DFT results

CuAgBa2 in R3m, (11-20)-oriented surface, 9.2 Å film by r2SCAN+SOC -> density of states within about 0.2 eV of the Fermi level 0.710 states/eV per atom
Cu3Pd3Pt in R-3, (0001)-oriented surface, 8.7 Å film by DFT-PBEsol -> density of states within about 0.2 eV of the Fermi level 1.056 states/eV per atom
ZnCuHf in P-62m, (10-10)-oriented surface, 11.7 Å film by DFT-HSE06 -> density of states within about 0.2 eV of the Fermi level 0.541 states/eV per atom
Y4PdZn2Al, (10-10) film, about 7 Å thick ({211} on the underlying cubic axes), with Sn for the outermost Al by vdW-DF2 -> density of states within about 0.2 eV of the Fermi level 0.879 states/eV per atom
Hf2Si in P-62m, (10-10)-oriented surface, 12.5 Å film by v2-sregTM -> density of states within about 0.2 eV of the Fermi level 0.729 states/eV per atom
CoZrSi3 in Cmmm by DFT-r2SCAN -> density of states within about 0.2 eV of the Fermi level 0.292 states/eV per atom
ZnNiIrSr, (11-20)-oriented slab, about 8 Å thick, with Co for the outermost Ir by DFT-r2SCAN -> density of states within about 0.2 eV of the Fermi level 0.579 states/eV per atom, spin polarisation near the Fermi level -23.00 %, largest spin moment on one atom 2.016 μB
Al5Ni2TaTi2 in P4/mbm, (101)-oriented surface, 7.1 Å film by DFT-r2SCAN -> density of states within about 0.2 eV of the Fermi level 0.743 states/eV per atom